Computed values

compound, space group, system, theory, result
CTi₃, Immm, dilute Cu impurity, r²SCAN, ΔH_sol(Cu) 1.25 eV; dissolution energy of copper at saturation 1.60 eV; misfit volume of Cu -5.9 Å3; change in heat of solution ΔH_sol on going from the elemental reference to saturation 0.35 eV
Hg₂NTi₄, Fd-3m, -, GGA-PBEsol, net spin moment 0.0 μ_B/atom